Computed values

transition-state theory on optB88-vdW//r²SCAN+rVV10 predicts that the reaction RuCp2 → C10H9Ru* + H* (by C-H scission, on the surface's metal atoms; RuCp2 = bis(cyclopentadienyl)ruthenium) at a full inhibitor layer of aniline (bound by aniline → C6H6N* + ½ H2; 4.5 per nm²), less one molecule per cell, on bare TiN(100) slab (1.78 nm² surface unit cell, gas-phase pressure of 10 Pa) (remark: not checked against measurements; an unconfirmed saddle; other bonds change too; with estimated vibrations) has a decadic logarithm of the reverse reaction rate constant, k in s⁻¹, at 250 °C of 10.7.
transition-state theory on optB88-vdW//r²SCAN+rVV10 predicts that the reaction MoO2Cl2 → MoOCl2* + O* at a full inhibitor layer of trimethoxy(propyl)silane (bound by Si(nPr)(OMe)3 → SiC6H15O3* + ½ H2; 1.9 per nm²) on bare Ru(0001) slab (1.57 nm² surface unit cell, gas-phase pressure of 10 Pa) (remark: not checked against measurements; from a constrained structure, not a true saddle; the inhibitors move aside, over an unknown barrier; the top may be a constrained point on the way into the layer; with estimated vibrations) has a decadic logarithm of the reverse reaction rate constant, k in s⁻¹, at 400 °C of 1.2.
transition-state theory on optB88-vdW//r²SCAN+rVV10 predicts that the reaction [C4H9S]* + MoOF4 → F* + [C4H9S]MoOF3* at a full inhibitor layer of butanethiol (bound by BuSH → C4H9S* + ½ H2; 5.9 per nm²), less one molecule per cell, on bare Mo(110) (1.54 nm² cell, gas at 10 Pa) (remark: not checked against measurements; a structure isn't fully relaxed; from a constrained structure, not a true saddle; its electronic state is in doubt; the top may be a constrained point on the way into the layer; with estimated vibrations) has a decadic logarithm of the reverse reaction rate constant, k in s⁻¹, at 400 °C of 0.7 and a base-10 logarithm of the reactive sticking coefficient, 400 °C of 0.0.
transition-state theory on r²SCAN+rVV10 predicts that the reaction C6H18NSi2* + H2O → SiMe3(NHSiMe3) + OH* at a full inhibitor layer of hexamethyldisilazane (bound by SiMe3(NHSiMe3) → Si2C6H18N* + ½ H2; 2.0 per nm²) on bare W(110) (1.48 nm² cell, gas at 10 Pa) (remark: this method missed its lab check on layers' densities and losses; a higher saddle may lie on the way; some of the layer's molecules broke further as it was packed) has a decadic logarithm of the reverse reaction rate constant, k in s⁻¹, at 250 °C of 2.1 and a base-10 logarithm of the reactive sticking coefficient, 250 °C of -4.9.
transition-state theory on r²SCAN+rVV10 predicts that the reaction O-H* + Hf(MeCp)2Me2 → O-Hf(MeCp)2Me* + CH4 (Hf(MeCp)2Me2 = dimethylbis(methylcyclopentadienyl)hafnium) at a full inhibitor layer of (dimethylamino)trimethylsilane (bound by SiMe3(NMe2) + H* → SiC3H9* + C2H7N; 2.5 per nm²), less one molecule per cell, on a-HfO2 slab with 6.7 surface OH per nm² (1.19 nm² surface unit cell, gas-phase pressure of 10 Pa) (remark: not checked against measurements; one patch of a glass that a learned potential made; other bonds change too; with estimated vibrations) has a decadic logarithm of the reverse reaction rate constant, k in s⁻¹, at 250 °C of -16.6, a −kB d ln k_des/d(1/T) of the gaseous product at 250 °C of 0.06 eV, a log10 of the product desorption prefactor in s⁻¹ (250 °C) of 12.9 and a 250 °C desorption rate constant of the gaseous product, as log10(k/s⁻¹) of 12.4.
transition-state theory on HSE06-D3(BJ)//r²SCAN+rVV10 predicts that the reaction HfCl4 → HfCl3* + Cl* on a-InGaZnO4 slab with 6.9 surface OH per nm² (1.16 nm² surface unit cell, gas-phase pressure of 10 Pa) (remark: r2SCAN+rVV10 missed its lab check on sticking probabilities; a lower path may exist; an unconfirmed saddle; one patch of a glass that a learned potential made; other bonds change too; the slab has a lower form; with estimated vibrations) has a decadic logarithm of the reverse reaction rate constant, k in s⁻¹, at 250 °C of -0.1.
transition-state theory on rev-vdW-DF2//r²SCAN+rVV10 gives the reaction C6H13S* + H2 → HexSH + H* at a full inhibitor layer of hexanethiol (bound by HexSH → C6H13S* + ½ H2; 6.1 per nm²) on bare Cu(111) slab (1.48 nm² surface unit cell, gas-phase pressure of 10 Pa) (remark: r2SCAN+rVV10 missed its lab check on layers' densities and losses; a higher saddle may lie on the way) a decadic logarithm of the reverse reaction rate constant, k in s⁻¹, at 250 °C of 7.5 and a base-10 logarithm of the reactive sticking coefficient, 250 °C of -13.4.
transition-state theory on HSE06-D3(BJ)//r²SCAN+rVV10 gives the reaction RuO3(OH)* + H2 → (RuO3(OH)·H2)* (with its H-H bond parted) on amorphous Al2O3 with 7.2 OH per nm², carrying the product of O-H* + RuO4 → O-RuO3(OH)* (1.11 nm² cell, gas at 10 Pa) (remark: not checked against measurements; one patch of a glass that a learned potential made; the slab has a lower form) a decadic logarithm of the reverse reaction rate constant, k in s⁻¹, at 250 °C of -28.0 and a base-10 logarithm of the reactive sticking coefficient, 250 °C of -2.7.